[PBEsol] GaPO₂S₂ (space group P1, #1), Sb_S center (site 1 of 2), 1/12 substitution: net spin moment of the cell = 1 μB, largest spin moment on one atom = 0.302 μB
[PBEsol] (010) CuP₄ surface (space group P2₁/c, #14), slab thickness = 7.3 Å: work function = 5.09 eV
[CAM-B3LYP] Ga₄S₄TeSe (space group Imm2, #44) (remark: doubtful: it includes the strain energy of another functional's geometry): energy of mixing from Ga2S2Te and Ga2S2Se in the I41md structure = 3.633 meV/atom
[HSE06] cinnabar-type HgTe, P_Hg center, 1/12 substitution: calculated gap between filled and empty levels = 0.000 eV